DFT results

hexagonal GaN, complex of a fluorine-for-nitrogen substitution and a vacant gallium site, charge +1, spin 1, about Cs symmetry, nucleus: Ga with 4 N at 1.93 to 1.95 Å, 1.93 Å from the atom with the most spin, mean of 2 alike / HSE06 hybrid DFT (remark: the ground state is unsure; the isotropic part lacks core polarization) / isotropic ⁶⁹Ga hyperfine coupling a: -50.8 MHz / axial ⁶⁹Ga hyperfine coupling b (A∥ = a + 2b): 0.38 MHz
β-Ga2O3 [C2/m], Mn on Ga's site, charge 0, spin 2, on the Ga site with 6 O at a mean 2.00 Å, about C1 symmetry, nucleus: Ga with 4 O at 1.81 to 1.87 Å, 3.35 Å from the atom with the most spin / HSE06 hybrid DFT (remark: the isotropic part lacks core polarization) / isotropic ⁶⁹Ga hyperfine coupling a: 7.04 MHz / axial ⁶⁹Ga hyperfine coupling b (A∥ = a + 2b): 0.57 MHz
InGaZnO4 [P2/m], Si on Ga's site next to a vacancy of In, Ga and Zn ordered in rows, charge -1, spin 1/2, on the In site with 6 O at a mean 2.19 Å, about C1 symmetry, nucleus: Ga with 5 O at 1.87 to 2.15 Å, 4.79 Å from the atom with the most spin / PBEsol on HSE06 geometries (remark: the isotropic part lacks core polarization) / isotropic ⁶⁹Ga hyperfine coupling a: -9.08 MHz / axial ⁶⁹Ga hyperfine coupling b (A∥ = a + 2b): 0.36 MHz